According to r²SCAN+rVV10, the BiF3(101) (Pnma)/SrIn2P2(0001) (P63/mmc) interface has an interface separation energy of 0.92 J/m², a shortest interatomic distance across the interface of 2.10 Å and an interface dipole Δ of 0.48 eV.
According to r²SCAN+rVV10 with HSE06 band edges, MgTe2(110) (Pa-3) covered by Fe3Al(110) (Fm-3m) (remark: this method failed a lab check: a barrier's change between two metals on one substrate) has a φ_Bn of 0.69 eV and a φ_Bp of 1.05 eV.
At the r²SCAN+rVV10 level, Rh(111) on top of bixbyite-type Y2O3(110) (remark: this method failed a lab check: a work of adhesion's change between two substrates) shows a work of interfacial separation per unit area of 1.98 J/m², a work of adhesion (lesser of the work of separation and twice the metal surface energy) of 1.98 J/m² and a Young–Dupré contact angle of 105 °.
At the r²SCAN with HSE06 band edges level, a LaS/ZnO(0001) Schottky contact (remark: this method failed its lab check) shows a φ_Bn of 0.44 eV and a φ_Bp of 2.06 eV.
According to r²SCAN+rVV10, the CuAlS2(101) (I-42d)/Zr3GeO8(103) (I-42m) interface has an interface separation energy of 1.27 J/m², a shortest interatomic distance across the interface of 1.74 Å and an interface dipole Δ of 0.06 eV.
At the r²SCAN+rVV10 with HSE06 band edges level, GaAs(111)B (F-43m) with a CaAgP(10-10) (P-62m) overlayer shows a ΔE_v (CaAgP relative to GaAs) of 0.39 eV and a ΔE_c (CaAgP relative to GaAs) of -0.77 eV.
According to r²SCAN+rVV10 with dielectric-dependent hybrid r²SCAN band edges, P-4m2 AlGaAs2(112) [zincblende (110)] on I-42d ZnSnAs2(110), fit 3 (remark: not checked against measurements) has a ΔE_v (AlGaAs2 relative to ZnSnAs2) of -0.48 eV and a ΔE_c (AlGaAs2 relative to ZnSnAs2) of 0.75 eV.
According to r²SCAN with HSE06 band edges, ZrNi2Ga on GaAs(001) (remark: this method failed its lab check) has a φ_Bn of 0.37 eV and a φ_Bp of 0.85 eV.
According to r²SCAN+rVV10 with HSE06 band edges, Al2O3(11-23) (R-3c) with an InF3(10-14) (R-3c) overlayer has a ΔE_v (InF3 relative to Al2O3) of -3.27 eV and a ΔE_c (InF3 relative to Al2O3) of -5.03 eV.
According to r²SCAN+rVV10, the MgF2(110) (P42/mnm)/Ca3SiO(001) (Pnma) interface has an interface separation energy of 0.87 J/m², a shortest interatomic distance across the interface of 2.33 Å and an interface dipole Δ of 0.99 eV.
According to HSE06 + spin-orbit coupling, the In0.6875Al0.3125Sb/InSb interface, pseudomorphic on In0.6875Al0.3125Sb(001) has a ΔE_c (InSb relative to In0.6875Al0.3125Sb) of -0.331 eV, a ΔE_v (In0.6875Al0.3125Sb relative to InSb) of -0.196 eV, a theoretical band gap of In0.6875Al0.3125Sb of 0.634 eV and a theoretical band gap of InSb of 0.107 eV.
At the HSE06 + spin-orbit coupling level, the AlP0.1875Sb0.8125/GaSb interface, pseudomorphic on GaSb(001) shows a ΔE_c (GaSb relative to AlP0.1875Sb0.8125) of -0.184 eV, a ΔE_v (AlP0.1875Sb0.8125 relative to GaSb) of -0.534 eV, a theoretical band gap of AlP0.1875Sb0.8125 of 1.307 eV and a theoretical band gap of GaSb of 0.589 eV.